Calculated properties

LC-ωPBE-D3(BJ)/SMD//B3LYP-D4 gives the aqueous oxidation of the Ge-Si bond of Ge(SiH3)(OH)2-SiH3 (a cluster model of SiGe) by HO2⁻ (2 further explicit waters, etchant at 1 mol/L, multistep oxidation) (remark: this method missed its lab check) a Gibbs free energy change at 25 °C from the separated reactants to transition state 1 (Si-O bond-forming step) of 30.8 kJ/mol, a Gibbs energy at 25 °C of intermediate 1 (bond not yet cleaved) with respect to the infinitely separated reactants of 19.5 kJ/mol, a ΔG of TS2 vs. separated reactants (Ge–Si cleavage, 25 °C) of 51.3 kJ/mol, a relative Gibbs free energy of intermediate 2 at 25 °C (bond broken and not replaced, separated reactants = 0) of 17.2 kJ/mol and a relative Gibbs free energy G_rel of TS3 versus separated reactants, Ge-O formation and O-O bond breaking, 25 °C of 62.9 kJ/mol.
PBE0-D3(BJ)/SMD//B3LYP-D4 predicts that the aqueous cleavage of the In-O bond of In(OH)2(H2O)-OZn(OH)(H2O)2 (a cluster model of an oxide of In, Ga, Zn or Sn, such as IGZO or ITO) by H3PO4 (3 further explicit waters, etchant at 1 mol/L, a path on which the metal first binds the new group) (remark: this method missed its lab check; includes the metal's uptake of water; the metal may hold too few waters; forms with a further bridge, which can be much lower, were left out) has a Gibbs free energy change at 25 °C from the separated reactants to transition state 1 (In-O bond-forming step) of -41.4 kJ/mol, a ΔG(separated reactants → intermediate) at 25 °C, with the bond still intact and a new ligand other than water on the metal of -76.4 kJ/mol and a free-energy change from the separated reactants to the second transition state (In–O bond scission accompanied by hydrogen transfer) at 25 °C of -47.7 kJ/mol.
r²SCAN-D4/SMD//B3LYP-D4 predicts that cleavage of the Zr–O bond by the oxygen atom of NH2OH in a Zr(OH)3-OZr(OH)3 cluster representing ZrO2 in water (pathway with the entering group first bound to the metal, at 1 M etchant with 3 more explicit waters) (remark: this method missed its lab check; in ωB97M-V/SMD it lies below a neighboring minimum, so is no barrier from that side; includes the metal's uptake of water; the metal may hold too few waters; forms with a further bridge, which can be much lower, were left out) has a G_rel of the Zr–O bond-forming, H-transfer transition state TS1 (25 °C, zero at separated reactants) of -54.3 kJ/mol.
r²SCAN-D4/SMD//B3LYP-D4 predicts that Si(OH)3–Ge(SiH3)3 + H2O (aqueous Si–Ge cleavage, SiGe cluster model) (3 additional explicit water molecules, pure water, associative mechanism) (remark: this method missed its lab check; in ωB97M-V/SMD it lies below a neighboring minimum, so is no barrier from that side) has a Gibbs free energy change at 25 °C from the separated reactants to transition state 1 (Si-O bond-forming step) of 53.6 kJ/mol and a free energy of the third activated complex (H transfer) relative to the sum of the individual reactant free energies at 25 °C of 12.6 kJ/mol.